First-principles data

Calculations on the (010) face of ordered Sb2Se1.5S1.5 (space group Pmc2_1) (terminated by S over Sb, S, Se and Sb) with r²SCAN+rVV10 yield a filled surface-state position with respect to the VB maximum of 0.12 eV and a mean in-plane tensile surface stress of 0.5 N/m. Calculations on the (110) face of Ge3Sb4O12 (space group I-43d) (terminated by O over half a plane of Sb, O and Ge) with r²SCAN yield a filled surface-state position with respect to the VB maximum of 0.26 eV, an empty surface state depth below E_C of 0.96 eV and a mean in-plane tensile surface stress of 0.6 N/m.